First-principles data

- WIr3Co2 intermetallic (space group C2/m, No. 12), (110)-oriented surface, 5.1 Å thin film: PBEsol surface energy 3.27 J/m2
- cesium vanadium fluoride Cs2VF6 (space group Fm-3m, No. 225), Sb(V), on 1 of 4 sublattice sites: BEEF-vdW (remark: doubtful: it includes the strain energy of another functional's geometry) substitution energy 3.26 eV
- CoCu2Al8 intermetallic (space group C2/m, No. 12), (001)-oriented surface, 14.9 Å thin film: HSEsol (remark: doubtful: it includes the strain energy of another functional's geometry) surface energy 1.26 J/m2
- Cd2BiSbO6 (space group R3, No. 146): r2SCAN bulk modulus 125 GPa